Calculated properties

Crystal, Symmetry, Functional, Result
Zr₃Si₂, "P4/mbm, No. 127", r2SCAN, stiffness coefficient c11 287 GPa; stiffness coefficient c12 60.5 GPa; stiffness coefficient c13 88.5 GPa; stiffness coefficient c33 199 GPa; stiffness coefficient c44 109 GPa; stiffness coefficient c66 87.7 GPa
Sr₂Ir₂Si, "C2/c, No. 15", r2SCAN, stiffness coefficient c46 3.7 GPa
NbPd₉Al₂, "P4/mmm, No. 123", r2SCAN, stiffness coefficient c11 253 GPa; stiffness coefficient c12 162 GPa; stiffness coefficient c13 159 GPa; stiffness coefficient c33 242 GPa; stiffness coefficient c44 104 GPa; stiffness coefficient c66 105 GPa
Ag2Al5, C2/m, r2SCAN, stiffness coefficient c44 53.7 GPa; stiffness coefficient c55 37.7 GPa; stiffness coefficient c66 39.7 GPa; stiffness coefficient c15 15.6 GPa; stiffness coefficient c25 7.8 GPa; stiffness coefficient c35 -19.2 GPa
La₅Ge₂As, "I4/mcm, No. 140", r2SCAN, stiffness coefficient c11 90.4 GPa; stiffness coefficient c12 22.9 GPa; stiffness coefficient c13 30.6 GPa; stiffness coefficient c33 58.6 GPa; stiffness coefficient c44 27.9 GPa; stiffness coefficient c66 25.0 GPa
Ba₂LaInSe₄, "P2/m, No. 10", r2SCAN+rVV10, stiffness coefficient c44 30.7 GPa; stiffness coefficient c55 29.7 GPa; stiffness coefficient c66 22.0 GPa; stiffness coefficient c15 -15.0 GPa; stiffness coefficient c25 11.4 GPa; stiffness coefficient c35 -1.0 GPa
AgMnIn₂Te₄, "Fmm2, No. 42", r2SCAN+rVV10, stiffness coefficient c11 47.0 GPa; stiffness coefficient c12 31.2 GPa; stiffness coefficient c13 24.7 GPa; stiffness coefficient c22 71.8 GPa; stiffness coefficient c23 42.0 GPa; stiffness coefficient c33 33.8 GPa
Mg₅In, "Amm2, No. 38", r2SCAN, stiffness coefficient c44 16.3 GPa; stiffness coefficient c55 16.4 GPa; stiffness coefficient c66 17.2 GPa
Na₂PdP₂O₇, "C2/c, No. 15", r2SCAN, stiffness coefficient c11 92.4 GPa; stiffness coefficient c12 32.8 GPa; stiffness coefficient c13 26.9 GPa; stiffness coefficient c22 74.8 GPa; stiffness coefficient c23 34.8 GPa; stiffness coefficient c33 101 GPa
cubic NiAs₂, -, r2SCAN, stiffness coefficient c11 280 GPa; stiffness coefficient c12 50.5 GPa; stiffness coefficient c44 56.5 GPa
Zr₅Co₄Pt, "P4/mmm, No. 123", r2SCAN, stiffness coefficient c11 196 GPa; stiffness coefficient c12 104 GPa; stiffness coefficient c13 112 GPa; stiffness coefficient c33 203 GPa; stiffness coefficient c44 58.8 GPa; stiffness coefficient c66 60.2 GPa
CaAgO₂, "C2/m, No. 12", r2SCAN, stiffness coefficient c44 39.9 GPa; stiffness coefficient c55 51.9 GPa; stiffness coefficient c66 47.0 GPa; stiffness coefficient c15 -0.1 GPa; stiffness coefficient c25 10.1 GPa; stiffness coefficient c35 1.9 GPa